Task: estimate the PBEsol result for N at the C position (NC) in zinc blende SiC (charge +1).
Answer: N–Si distance to the 4 nearest Si neighbors 1.91 Å and stretching force constant between nitrogen and each of its 4 nearest silicon atoms 4.3 eV/Å²

Task: estimate the RPBE result for a single Mg adatom on bare Ti-terminated TiN(111) (remark: the same calculation in r2SCAN+rVV10 missed its lab check on metal adatoms; the program warned about an electronic state; the slab's magnetism may be an artefact).
Answer: adsorption energy relative to the free atom (negative = bound) -1.641 eV

Q: What does RPBE + transition-state theory with r2SCAN vibrations give for OsSi [Pm-3m] (0.2 at.% excess Si) (remark: the same calculation in r2SCAN missed its lab check on diffusion in compounds; a lower path may exist)?
A: The diffusion activation energy Q of Si for net transport, not tracer diffusion, at 300 °C is 3.81 eV, the log₁₀ of the Si diffusivity for net mass transport (not the tracer diffusivity) in cm²/s at 100 °C is -49.9, the log₁₀ of the Si diffusivity for net mass transport (not the tracer diffusivity) in cm²/s at 300 °C is -31.9 and the log₁₀ of the Si diffusivity for net mass transport (not the tracer diffusivity) in cm²/s at 400 °C is -27.0.

Q: What does a collision-limit estimate on r2SCAN-D4//PBE0-D3(BJ) give for the gas-phase reaction Cu(hfac)2(NMe3) → Cu(hfac)2 + NMe3 (hfac: hexafluoroacetylacetonato) (remark: not checked against measurements)?
A: The log10 of an upper bound on the high-pressure rate constant in s⁻¹ at 200 °C is 10.1, the log10 of an upper bound on the high-pressure rate constant in s⁻¹ at 300 °C is 11.5 and the log10 of an upper bound on the high-pressure rate constant in s⁻¹ at 400 °C is 12.5.

Task: estimate the r2SCAN+rVV10//rev-vdW-DF2 result for SiH2I2 adsorbed on Si-terminated C49-TiSi2(021) (axes a < c < b) (remark: the same calculation in rev-vdW-DF2 missed its lab check on binding energies).
Answer: ΔG of adsorption at 200 °C and a pressure of 10 Pa, harmonic adsorbate model 0.80 eV, ΔG of adsorption at 300 °C and a pressure of 10 Pa, harmonic adsorbate model 1.06 eV and ΔG of adsorption at 400 °C and a pressure of 10 Pa, harmonic adsorbate model 1.31 eV

Q: What does r2SCAN+rVV10//rev-vdW-DF2 give for Ru(EtCp)2 adsorbed on Al-terminated RuAl(100) (remark: the same calculation in rev-vdW-DF2 missed its lab check)?
A: The E_ads (negative if bound) is -0.79 eV and the formation energy E_f with respect to solid ruthenium and gaseous CH4 and H2 is 15.06 eV.

Q: What does r2SCAN give for an O atom (bonded to 3 Ga at 1.85 to 1.96 Å) in a-Ga-Zn-O (cation ratio Ga:Zn = 5:1) (defect-free, quenched sample 2) (remark: such values missed their lab check; a learned potential made the glass)?
A: The ¹⁷O QCC (C_Q) is 5.65 MHz and the electric-field-gradient (EFG) asymmetry η is 0.31.

Task: estimate the r2SCAN+rVV10 result for the reaction MoO2Cl2 → MoO2Cl* + Cl* (dissociative adsorption) on bare hexagonal La2O3(0001) (1.20 nm² cell) (remark: the saddle covers only a later part of the step).
Answer: zero-point energy correction to the activation energy from the adsorbed state 0.00 eV and difference in zero-point energy between the transition state and the separated reactants 0.05 eV

Task: estimate the scalar-relativistic ωB97M-V result for the V + I system (two neutral atoms in free space) (lowest electronic state found, spin-unrestricted) (remark: unlike r2SCAN's).
Answer: net unpaired electron count at an internuclear distance of 0.3 Å 2, net unpaired electron count at an internuclear distance of 0.35 Å 2, net unpaired electron count at an internuclear distance of 1.3 Å 4, net unpaired electron count at an internuclear distance of 1.5 Å 2 and net unpaired electron count at an internuclear distance of 1.6 Å 2

Task: estimate the RPBE//r2SCAN+rVV10 result for an inhibitor layer of 1,3-dimethylimidazol-2-ylidene (bound by IMe → C5H7N2* + ½ H2) on bare Mo(110) (1.54 nm² cell) (remark: r2SCAN+rVV10 missed its lab check on layers' densities and losses).
Answer: maximum coverage before sites run out or added molecules gain over 2.0 eV less than the first 2.6 molecules per nm²

Q: What does rev-vdW-DF2 give for the reaction CHCCHCO* → CCCHCO* + H* on Ru(10-11)?
A: The d_TS(C-H), breaking bond is 1.65 Å, the rigid-slab imaginary frequency at the first-order saddle point, given as a positive number is 804 1/cm, the total net Bader charge of the adsorbed species in the TS geometry is -1.21 e and the ZPE correction to the forward barrier is -0.15 eV.

Task: estimate the scalar-relativistic LDA result for the Ba + Hg system (two neutral atoms in free space) (lowest electronic state found, classical scattering by the repulsive part of the potential, by centre-of-mass energy) (remark: not checked against measurements).
Answer: diffusion cross section at 100 eV 6.01 Å², diffusion cross section at 300 eV 3.94 Å², diffusion cross section at 1000 eV 2.32 Å² and diffusion cross section at 3000 eV 1.30 Å²

Q: What does r2SCAN give for an O atom (bonded to 2 In and 1 Ga; 3.16 Å from the defect) at an O vacancy holding one H (charge +1; as H on metal; the missing O was bonded to 2 In and 1 Ga; nearest metals Ga at 1.9 Å, In at 2.2 Å, In at 2.4 Å, Ga at 3.0 Å and Ga at 3.4 Å) in a-In-Ga-O (cation ratio In:Ga = 1:2) (remark: such values missed their lab check; a learned potential made the glass; the sign means little, as η is near 1)?
A: The ¹⁷O QCC (C_Q) is 5.47 MHz and the electric-field-gradient (EFG) asymmetry η is 0.97.

Q: What does rev-vdW-DF2 give for cyclo[CH(SiCl3)CHCHCHCH] adsorbed on Si-terminated ZrSi2(021) (axes c < a < b)?
A: The d(C_ads–Si_surf), shortest is 1.99 Å, the d_max(Cl-Si) within the adsorbate is 2.06 Å, the Si–C bond distance in the adsorbate is 1.87 Å and the longest intra-adsorbate C-C bond length is 1.56 Å.

Q: What does HSE06 give for a-ZrO2/a-Al2O3 interface with a nearby oxygen vacancy (4.2 Å into the amorphous Al2O3 from interface 2, at a site bonded to 3 Al) (remark: one site in one model; includes a wider rearrangement of the stack; a lower structure may be missing; this method missed its lab check)?
A: The E_t − E_v (+2/0), a-ZrO2 is 4.34 eV, the E_c − E(+2/0), amorphous ZrO2 is 0.73 eV, the E_t − E_v (+2/0), a-Al2O3 is 4.08 eV and the E_c − E(+2/0), amorphous Al2O3 is 1.35 eV.

Task: estimate the HSE06 on r2SCAN geometries result for a Ga atom (bonded to 4 O; 2.67 Å from the defect) at interstitial H (charge +1; as a hydroxyl; nearest metals Zn at 2.3 Å, Ga at 2.4 Å, Ga at 2.7 Å, Zn at 2.9 Å and Zn at 3.1 Å) in amorphous In-Ga-Zn oxide (In:Ga:Zn = 1:1:2) (remark: such values missed their lab check; a learned potential made the glass; includes a lasting rearrangement of the glass).
Answer: C_Q (e²qQ/h) of ⁷¹Ga 17.3 MHz

Task: estimate the r2SCAN+rVV10 result for bis(dimethylamino)dimethylsilane adsorbed on β-Si3N4(0001) with surface group densities of 6.0 nm⁻² (OH) and 6.0 nm⁻² (NH) (1.50 nm² cell) (remark: not checked against measurements; the slab has a lower form).
Answer: ΔE_ads for the molecularly adsorbed state (negative = stable) -0.99 eV

Q: What does r2SCAN+rVV10 give for Be-doped wurtzite ZnO with Be on 4.17% of cation sites (stress-free, one quasi-random Zn46Be2O48 cell, single domain) (remark: not checked against measurements)?
A: The second-order elastic constant C11 is 215 GPa, the second-order elastic constant C12 is 133 GPa, the second-order elastic constant C13 is 118 GPa, the second-order elastic constant C33 is 230 GPa and the second-order elastic constant C44 is 39 GPa.

Q: What does detailed balance with unit sticking on r2SCAN+rVV10//rev-vdW-DF2 give for AlH2(iPr-amd) adsorbed on Al/Ni-terminated NiAl(110) (iPr-amd: N,N'-diisopropylacetamidinate) (remark: the same calculation in rev-vdW-DF2 missed its lab check on binding energies)?
A: The log10 of the thermal desorption rate constant k_des in s⁻¹ at 200 °C is -10.1, the log10 of the thermal desorption rate constant k_des in s⁻¹ at 300 °C is -5.2 and the log10 of the thermal desorption rate constant k_des in s⁻¹ at 400 °C is -1.8.

Task: estimate the r2SCAN on PBEsol geometries result for randomly distributed Si_Ta substitutional defects in Ta [Im-3m] (3.0 per 100 lattice sites).
Answer: estimated relative weight of Ta states in the Fermi-level PDOS 100 % and estimated relative weight of Si states in the Fermi-level PDOS 0.0 %

Q: What does r2SCAN+rVV10 give for TMGa on the bare GaAs(110) surface (coverage 0.74 per nm², intact) (remark: at best metastable, as a reacted form is lower in r2SCAN+rVV10)?
A: The length of the shortest adsorbate-to-surface Ga-As bond is 2.68 Å, the maximum change in Ga–C bond length upon adsorption is 0.046 Å and the maximum change in C–H bond length upon adsorption is 0.011 Å.

Task: estimate the HSE06 on r2SCAN geometries result for an O atom (bonded to 3 Ga; 2.76 Å from the defect) at an O vacancy holding one H (charge +1; as H on metal; the missing O was bonded to 2 Ga and 1 Zn; nearest metals Zn at 1.9 Å, Ga at 2.1 Å, Ga at 2.2 Å, Ga at 3.2 Å and Zn at 3.2 Å) in a-Ga-Zn-O (cation ratio Ga:Zn = 1:1) (remark: such values missed their lab check; a learned potential made the glass).
Answer: ¹⁷O QCC (C_Q) 6.53 MHz

Task: estimate the PBEsol result for randomly located cobalt vacancy defects (V_Co) in CoSi [P213] (3.1 per 100 lattice sites, or 6% of the Co sites).
Answer: shortest Co–Co distance 2.66 Å, shortest Co–Si distance 2.23 Å and shortest Si–Si distance 2.55 Å

Q: What does HSE06 on r2SCAN geometries give for an In atom (neighbours O at 2.12, 2.13, 2.27 and 2.28 Å; nearest metal Ga at 3.02 Å; 3.41 Å from the defect) with the most spin in its sphere at an O vacancy holding one H (charge 0; as H on metal; the missing O was bonded to 2 In and 1 Ga; nearest metals Ga at 1.7 Å, In at 2.7 Å, Zn at 3.3 Å, Ga at 3.3 Å and In at 3.4 Å) in low-density a-InGaZnO4 model with ρ = 4.75 g·cm⁻³ (remark: a learned potential made the glass)?
A: The local s spin magnetization inside the PAW sphere is 0.254 electrons, the α minus β p-electron population in the atom's PAW sphere is 0.099 electrons and the d spin density integrated over the atom's PAW sphere is 0.001 electrons.

Task: estimate the r2SCAN result for an O atom (bonded to 2 In and 1 Ga at 1.83 to 2.14 Å) in a-InGaZnO (In:Ga:Zn = 2:2:1) (defect-free, quenched sample 5) (remark: such values missed their lab check; a learned potential made the glass; the sign means little, as η is near 1).
Answer: ¹⁷O QCC (C_Q) 5.25 MHz and electric-field-gradient (EFG) asymmetry η 0.93

Q: What does RPBE + a wind-force scattering model give for the vacancy-mediated Ta self-diffusion jump in TaSi2 [P6222] (3.24 Å jump with fractional vector 0.5, 0, -0.33) (remark: the same calculation in r2SCAN missed its lab check; its sign is often wrong in transition metals)?
A: The electron-wind parameter K = ρZ_wind for I ∥ jump vector, counted negative when the wind drives the atom along the electron flow is -396 μΩ-cm.

Q: What does ωB97M-V//r2SCAN+rVV10 give for the reaction O-H* + Ru(EtCp)2 → O-Ru(EtCp)* + EtCpH (Ru(EtCp)2 = bis(ethylcyclopentadienyl)ruthenium) on a-Ta2O5 with an OH site density of 4.7 sites/nm² (1.27 nm² cell) (remark: not checked against measurements; one patch of a glass that a learned potential made; the slab has a lower form)?
A: The energy of the adsorbed products relative to the separated reactants is 0.03 eV, the reaction energy including product desorption, relative to the separated reactants is 1.01 eV and the reaction energy for desorption of the gaseous product is 0.99 eV.

Q: What does PBEsol give for polar orthorhombic (Pca21) HfO2 with Sc on 12.5% of the cation sites and compensating vacancies on 3.12% of the O sites ((001) film at -2% biaxial strain, one quasi-random Hf28Sc4O62 cell, single domain, axis 1 the long one and 3 along the polarization as counted from fluorite) (remark: not checked against measurements)?
A: The second-order elastic constant C11 is 415 GPa, the second-order elastic constant C22 is 397 GPa, the second-order elastic constant C33 is 411 GPa, the second-order elastic constant C23 is 149 GPa, the second-order elastic constant C13 is 136 GPa and the second-order elastic constant C12 is 189 GPa.

Q: What does PBE0-D3(BJ)/SMD//B3LYP-D4 give for Si–Si bond scission by aqueous OH⁻ in SiH2(OH)-Si(GeH3)3 (SiGe cluster model) (3 further explicit waters, etchant at 1 mol/L, associative path) (remark: this method missed its lab check; the change with temperature is unreliable)?
A: The common logarithm of the transition-state theory (TST) rate per bond per second in 1 molar etchant at 80 °C is 4.0.

Task: estimate the a collision-limit estimate on CCSD(T)//PBE0-D3(BJ) result for the gas-phase reaction SiF3(OtBu) → SiF3 + OtBu (remark: not checked against measurements).
Answer: log10 of an upper bound on the high-pressure rate constant in s⁻¹ at 200 °C -40.4, log10 of an upper bound on the high-pressure rate constant in s⁻¹ at 300 °C -29.9 and log10 of an upper bound on the high-pressure rate constant in s⁻¹ at 400 °C -22.6

Task: estimate the r2SCAN result for a Zn atom (neighbours O at 1.83, 1.90 and 2.03 Å; H at 1.68 Å; nearest metal Zn at 2.71 Å; 1.68 Å from the defect) at interstitial H (charge 0; as H on metal; nearest metals Zn at 1.7 Å, Zn at 1.8 Å, Zn at 3.0 Å, Zn at 3.1 Å and Zn at 3.3 Å) in a-Ga-Zn-O (cation ratio Ga:Zn = 1:5) (remark: a learned potential made the glass; the isotropic part lacks core polarization; this form is never the stable one in HSE06).
Answer: Fermi contact term a_iso for ⁶⁷Zn -64.0 MHz, zinc-67 principal hyperfine parameter A of smallest magnitude -51.0 MHz, principal ⁶⁷Zn HFCC (middle in magnitude) -57.0 MHz and ⁶⁷Zn hyperfine principal value (largest in magnitude) -85.0 MHz

Task: estimate the HSE06-D3//r2SCAN+rVV10 result for COS on clean Si(100)-p(2×2) with buckled dimers (coverage 0.85 per nm², intact) (remark: the same calculation in r2SCAN+rVV10 missed its lab check; partly dissociated, with a bond stretched by over 18%).
Answer: adsorption energy E_ads (negative = exothermic) -1.95 eV